Computed values

amorphous SiO<sub>2</sub> slab bearing 4.1 OH per square nanometer of surface, band of the Si-O stretch of O bonded to Mo and Si (mixed with the antisymmetric Mo-O stretch of O bonded to Mo and Si; one mode per cell) at the reacting site after the step O-H* + O-MoOCl3* → (O)2MoOCl2* + HCl (earlier: MoOCl4 binds at O-H and loses Cl as HCl), 1.5 nm² surface cell by DFT (PBEsol) (remark: not checked against measurements; one small patch, and a learned potential made the glass; another conformer than in r2SCAN+rVV10; the product may have lower forms; rough, from few k-points) → IR band intensity per simulation cell (sum over both field directions parallel to the surface) 610 km/mol
Si(001)-(2×1) surface terminated with hydrogen except at the reaction site, band of the bend of GeH bonded to three Si (2 modes per cell) at the reacting site before the step Br* + H* → HBr(g) (at neighbouring atoms of two dimers in one row (Ge-Br and Ge-H)), 2.4 nm² surface cell by r2SCAN+rVV10 (remark: not checked against measurements) → IR band intensity per simulation cell (electric field along the surface normal) 0.1 km/mol
amorphous InGaZnO<sub>4</sub> slab bearing 6.9 OH per square nanometer of surface, band of the bend of OH bonded to Ga and In (the 4th highest in wavenumber of 4 such; 2 modes per cell) at the reacting site after the step O-H* + WF6 → O-WF5* + HF, 1.2 nm² surface cell by r2SCAN+rVV10 (remark: not checked against measurements; one small patch, and a learned potential made the glass; the product may have lower forms) → IR band intensity per simulation cell (electric field along the surface normal) 10 km/mol